| crystal | space group | method | unit-cell parameter a [Å] | mass density [g cm⁻³] | nearest-neighbor distance averaged over all atoms [Å] | closest atom–atom distance [Å] | lab value |
|---|---|---|---|---|---|---|---|
| Heusler Co2MnGa | Fm-3m | DFT (PBE) | 5.711 | 8.650 | 2.473 | 2.473 | a = 5.77 Å (L21, 298 K) |